Within DFT (r2SCAN), Zn_i in 4H-silicon carbide (polytype 4H, charge state 0) is found to have a d_NN(Zn–C) of 1.86 Å, a k_stretch(Zn–C) for the nearest C of 16.6 eV/Å², a Zn–C distance to the 2nd nearest C atom of 2.07 Å, a Zn–C stretching force constant for the 2nd nearest C atom of 5.7 eV/Å², a d_NN(Zn–Si) of 2.10 Å and a k_stretch(Zn–Si) for the nearest Si of 16.3 eV/Å².
Ta diffusion by exchange with a vacancy in tungsten [No. 223] (substitutional on the W site, paired with V_W) was studied in DFT (r2SCAN), where its Bader charge on Ta in the most stable configuration equals 1.01 e, its μ(Ta) in the lowest-energy state equals 0 μB, its ground-state relaxation volume equals -4.7 Å^3 and its closest Ta-W contact in the lowest-energy structure equals 2.68 Å.
Within HSE06 on r²SCAN geometries, an O atom (bonded to 1 Ga and 2 Zn; 2.91 Å from the defect) at an O vacancy holding one H (charge +1; as H on metal; the missing O was bonded to 1 Ga and 2 Zn; nearest metals Ga at 1.8 Å, Zn at 1.9 Å, Zn at 2.4 Å, Zn at 3.3 Å and Zn at 3.6 Å) in amorphous Ga-Zn oxide (Ga:Zn = 1:5) (remark: such values missed their lab check; a learned potential made the glass) is found to have a ¹⁷O C_Q of 5.07 MHz.
An ordered monolayer of the carboxylic acid C5H10O2 (R-COOH → RCOO* + H*, R = butyl, H* on a surface anion) on pristine RuO2(110) (Γ = 5.1 molecules nm⁻², 2/cell) was studied in rev-vdW-DF2 (remark: this kind of calculation missed its lab check; r2SCAN+rVV10's magnetism here may be an artefact; such changes were mostly too negative; not every molecule is bonded to the surface; protons moved, so the layer isn't quite the equation's product; without spin, though the layer may be magnetic), where its change in work function after coating (Δφ) equals -1.36 eV.